First-principles data

AlN(10-10), with one NH2 on each top Al and one H on each top N, reaction N-AlMe(OiPr)* + NH3 → N-Al(NH2)(OiPr)* + CH4 (co-reactant's ligand exchange; following N-H* + AlMe2(OiPr) → N-AlMe(OiPr)* + CH4; the grafted Al is bonded to one N and one NH2 of the surface), 0.93 nm² cell by transition-state theory on HSE06-D3(BJ)//r2SCAN+rVV10 (remark: r2SCAN+rVV10 missed its lab check on barriers; a lower path may exist) → log10(k/s⁻¹) from the adsorbed state at 300 °C -5.5, log10(k/s⁻¹) from the adsorbed state at 400 °C -2.7
reaction Mo(N(CH3)2)2(NH)* + H* → Mo(N(CH3)2)(NH)* + HN(CH3)2* on Mo/N-terminated β-Mo2N(001) by harmonic transition-state theory on rev-vdW-DF2 (remark: this method missed its lab check on barriers; the saddle is only one stage's, and another may be higher; DFT didn't follow the whole path) → log10 of the forward reaction rate per site in s⁻¹ at unit coverages and 200 °C -5.4, log10 of the forward reaction rate per site in s⁻¹ at unit coverages and 300 °C -1.9, log10 of the forward reaction rate per site in s⁻¹ at unit coverages and 400 °C 0.5, log10 of the backward rate constant in site⁻¹ s⁻¹ at 300 °C and unit coverages -0.6
Si(111), with one H on each top Si atom, etch step (*Si)SiCl3 + Cl(g) → *Si• + SiCl4(g) (Cl• breaking the last Si-Si back bond; once the site has reacted with 2 HCl), 1.15 nm² cell by rev-vdW-DF2//r2SCAN+rVV10 (remark: r2SCAN+rVV10 missed its lab check on barriers; a barrierless path may exist; its electronic state is in doubt; semilocal DFT tends to lower or remove radicals' barriers; the path was followed in a higher electronic state; without the halogen atom's spin-orbit coupling) → ETS − E_separated reactants -0.24 eV
bilayer of GaSe-type In2SSe (Se-In-In-S from the bottom) on InSe in AbbA CaaC stacking, sites labeled bottom to top, uppercase for anions and lowercase for cations, strained to the same lattice parameter by r2SCAN+rVV10 (remark: not checked against measurements) → energy of the top of the valence band measured from the vacuum level on the upper side, at 0.19 of the distance from Γ to K -6.176 eV, contribution of layer 1 from the bottom to the valence band maximum 49 %, contribution of layer 2 from the bottom to the valence band maximum 51 %, CBM energy at the Γ point referenced to the top-surface vacuum level -4.599 eV, layer-projected weight of the conduction band minimum (CBM) on layer 1 from the bottom 35 %, layer-projected weight of the conduction band minimum (CBM) on layer 2 from the bottom 65 %